Computed values

## zinc-blende ZnSe in F-43m, #216, zinc-site indium adjacent to hydrogen at an interstitial site, charge 0, atom: Se with 3 Zn at 2.46 Å and 1 In at 2.84 Å, 2.8 Å from the defect
HSE06 ΔSCF on r2SCAN geometries results
remark: such values missed their lab check, which had only other elements
Se 3d XPS chemical shift relative to the defect-free host: -0.06 eV

## cubic gallium arsenide, arsenic-site carbon adjacent to arsenic-site selenium, charge 0, atom: Se with 4 Ga at 2.54 to 2.69 Å, part of the defect
HSE06 ΔSCF on r2SCAN geometries results
remark: such values missed their lab check, which had only other elements; one k-point can split like atoms by about 0.3 eV
ΔE$_B$(Se 3d) relative to Se_As (q = +1): -0.35 eV

## 2H-tungsten diselenide, tungsten vacancy adjacent to hydrogen at an interstitial site, 2H polytype, at the measured lattice, charge +1, atom: Se with 1 H at 1.49 Å and 2 W at 2.56 Å, 1.5 Å from the defect
r2SCAN ΔSCF results
remark: such values missed their lab check, which had only other elements; the ground state's spin is unsure; less sure, as charge may have moved towards the hole
Se 3d XPS chemical shift relative to the defect-free host: 0.93 eV
screening contribution to the Se 3d binding-energy shift with respect to the pristine crystal: 0.15 eV